Calculated properties

With r²SCAN, we obtain for CaNi4B (P6/mmm) a ρ_calc of 6.48 g cm⁻³, an energy above the convex hull of competing phases of -10 meV atom⁻¹, a cohesive energy (E_coh) of 4.76 eV atom⁻¹ and a density of states at the Fermi level of 0.52 per eV per atom. With r²SCAN, we obtain for Th2AsH3 (P-3m1) an E_form of -0.81 eV atom⁻¹. Calculations on NaFe3O2N2 (P21) with r²SCAN yield a ρ_calc of 4.35 g cm⁻³, an energy above the convex hull of competing phases of 102 meV atom⁻¹ and a cohesive energy (E_coh) of 4.66 eV atom⁻¹. With r2SCAN+rVV10, we obtain for RbFeSBr2 (Immm) a net magnetic moment μ of 0.00 μB/atom. With r2SCAN+U, we obtain for Ni12Fe11TiO32 (R32) a ρ_calc of 5.42 g cm⁻³ and an energy above the convex hull of competing phases of 11 meV atom⁻¹. With r²SCAN, we obtain for Ba2Mn2Sn3Sb2 (P4mm) an E_form of -0.58 eV atom⁻¹. With r²SCAN, we obtain for ordered Hf0.5Ti0.5N (P4/nmm) a bulk modulus B_0 of 268 GPa. Calculations on Ta3W2C4 (P-3m1) with r²SCAN yield a net magnetic moment μ of 0.00 μB/atom. With r²SCAN, we obtain for NaTlO2 (R-3m) an O2 release energy of 3.22 eV per molecule and a mass of O2 liberated in step 1 per unit mass of starting material of 6.2 %. With r²SCAN, we obtain for WReIrB6 (Cm) a ρ_calc of 12.42 g cm⁻³, an energy above the convex hull of competing phases of 72 meV atom⁻¹, a cohesive energy (E_coh) of 6.92 eV atom⁻¹ and a density of states at the Fermi level of 0.34 per eV per atom. With r2SCAN+U, we obtain for FeVO3 (Pna2_1) a modulus of rigidity of 92 GPa and an elastic modulus of 240 GPa. With PBEsol+DMFT at 600 K, paramagnetic, we obtain for O3-NaCrO2 (R-3m) (double counting: following, kelvin: 600) an E_g (DMFT, paramagnetic) of 3.0 eV, a largest PM-state long-lived site magnetic moment along one axis calculated with DMFT of 2.9 μB and a largest equal-time local moment ⟨m_z²⟩^(1/2) from dynamical mean-field theory (DMFT) of 3.06 μB. With r2SCAN+U, we obtain for Mn3O4 (C2/c) a theoretical lowest direct bandgap of 0.99 eV. Calculations on RbLi2YSb2 (P-3m1) with HSE06 yield a theoretical lowest direct bandgap of 1.62 eV. With r²SCAN, we obtain for K2SrWO5 (P4/nmm) a mean atomic volume of 16.6 Å3/atom. Calculations on Cs3SrCa2Bi3 (Pmmn) with PBE yield a ρ_calc of 4.58 g cm⁻³, an energy above the convex hull of competing phases of 5 meV atom⁻¹ and a cohesive energy (E_coh) of 2.42 eV atom⁻¹.